Calculated properties

Calculations on PbZnSSe (P3m1, trigonal) with HSE06@PBE yield a theoretical band-gap energy of 1.40 eV. With RPBE, we obtain for AuZr2 (I4/mmm) (on the lattice of CuZr2) a ⟨v_F⟩ of 4.512 10⁵ m/s. Calculations on Al7Ga2P3As6 (Cm, monoclinic) (-3% uniaxial strain along [100]) with PBEsol yield a CBM effective mass of 0.34 m_0. With Stillinger-Weber (force field), we obtain for ordered Zn0.5Hg0.5S0.5Te0.5 (Pmm2, orthorhombic) (remark: without LO-TO splitting) a highest Γ-point phonon frequency of 419 1/cm.